First-principles data

NbAs (I41md), free-standing 0.68 nm thick (112) film, 6 atomic layers, unlike faces with the top one Nb-terminated, with 3.2 F atoms/nm² adsorbed in an ordered layer on the top face by r2SCAN (remark: not checked against measurements; magnetic here, unlike the bulk, perhaps spuriously) => E<sub>ads</sub> per F atom (vs. ½ F<sub>2</sub>, negative = exothermic, ZPE excluded) -4.85 eV